First-principles data

Task: estimate the DFT-HSE06 result for the Te_Se defect (next to 1 Nb and 2 Se) in a sheet of NbSe5 (1 in every 30 substituted) (remark: doubtful).
Answer: work function φ 4.35 eV

Task: estimate the DFT-PBEsol result for the Ru_Sn defect in rutile tin(IV) oxide (1 in every 8 substituted).
Answer: substitution energy E_sub 2.64 eV

Q: What does DFT-PBEsol give for Ba4Sr3CaTe8 (space group R-3m)?
A: The computed bandgap is 1.41 eV.

Task: estimate the MACE-MPA-0 (machine-learned potential) result for the V_Hf (q = 0) defect in HfNi7As2 (space group #139) (50-atom simulation cell, with respect to the elemental phases).
Answer: ΔEf 4.04 eV

Task: estimate the DFT-PBEsol result for Cr substituting for Mn in TiVWMn (space group F-43m) (1 in 8).
Answer: substitution energy E_sub 0.45 eV

Task: estimate the DFT-r2SCAN result for IrZn2Ge (0001) (space group #194) (8.2 Å thin film).
Answer: average nearest-neighbor distance ⟨dNN⟩ 2.494 angstrom, film thickness (nucleus to nucleus) 6.454 angstrom and minimum interatomic distance 2.408 angstrom

Q: What does DFT (LDA) give for the Hg_In defect in AuIn2 (space group #225) (1 in every 16 substituted) (remark: doubtful: it includes the strain energy of another functional's geometry)?
A: The substitution energy E_sub is 0.38 eV.

Task: estimate the DFT-PBEsol result for the Hf_Mg defect (11-fold site) in beta′-Mg9Si5 (1 in every 18 substituted).
Answer: electronic density of states near the Fermi level (within about 0.4 eV) 0.260 states/eV per atom

Q: What does DFT-r2SCAN give for the O_N defect in ordered Hf0.5Ti1.5CN (space group #166) (1 in every 8 substituted)?
A: The a is 3.095 angstrom, the unit cell dimension c is 30.18 angstrom, the average bond length at the dopant site (6 nearest neighbors) is 2.231 angstrom and the atomic volume change ΔΩ/Ω0 is 0.247 %.

Q: What does PBEsol+DMFT give for FePt4 (10-11) (space group #166) (4.7 Å thin film)?
A: The maximum long-time d-shell magnetic moment in the paramagnetic phase is 2.939 Bohr magnetons and the max. instantaneous d moment is 3.075 Bohr magnetons.

Q: What does DFT (LDA) give for the Nb_Hf defect in CaHfIr (space group #129) (1 in every 8 substituted) (remark: doubtful: it includes the strain energy of another functional's geometry)?
A: The substitution energy E_sub is 0.87 eV.

Q: What does DFT-r2SCAN give for Sc2As (space group #189)?
A: The heat of formation is -1.09 eV per atom.

Task: estimate the DFT-HSE06 result for Zr2Ti3RuN6 (010) (space group #12) (9.2 Å thin film).
Answer: computed bandgap 0.00 eV

Q: What does DFT-HSE06 give for Sc4SiSe3 (100) (space group #139) (5.4 Å thin film) (remark: doubtful)?
A: The work function φ is 3.36 eV.

Q: What does DFT-r2SCAN give for SrSn5Te6 (space group #12)?
A: The electron effective mass is 0.14 m_0.

Task: estimate the PBEsol+U result for Cs2UI6 (space group #225) (remark: doubtful).
Answer: electronic density of states near the Fermi level (within about 0.4 eV) 0.467 states/eV per atom and spin polarization ratio near the Fermi energy 100 %

Q: What does DFT-r2SCAN give for Hf2TaMoNb2 (space group #74)?
A: The electronic density of states near the Fermi level (within about 0.4 eV) is 1.226 states/eV per atom and the ΔH_mix relative to HfTaNb (P4/nmm) and HfMoNb (P4/nmm) is 17.94 meV atom⁻¹.

Task: estimate the DFT-r2SCAN result for the Pd_P (q = 0) defect (4-fold site) in Ca2Pt2Pd2P3 (space group #119) (36 atoms per supercell).
Answer: average nearest-neighbor outward relaxation at the defect site 0.263 angstrom and maximum host-atom displacement Δr_max 0.268 angstrom

Q: What does DFT-PBEsol give for CsRbHCl (space group #160) (remark: doubtful)?
A: The direction-averaged hole mass mh (harmonic mean) is 5.014 m_0.

Task: estimate the DFT-PBEsol result for the (110) surface of ScV4Ru5 (space group P4/mmm) (6.4 Å film).
Answer: work function φ 4.57 eV

Task: estimate the DFT-r2SCAN result for CoCu2 (001) (space group #139) (22.0 Å thin film).
Answer: computed bandgap 0.00 eV

Q: What does vdW-DF3-opt2 give for ScSe5 (space group #63)?
A: The computed bandgap is 0.00 eV.

Q: What does DFT-HSE06 give for a thin film exposing the (111) face of TaRh3 (t ≈ 11 Å, outermost Rh atoms replaced with Pd)?
A: The computed bandgap is 0.00 eV.

Q: What does HISS give for the (100) surface of Ga4AlSb5 (space group I-4) (19.4 Å film)?
A: The valence band maximum below the vacuum level is 5.29 eV.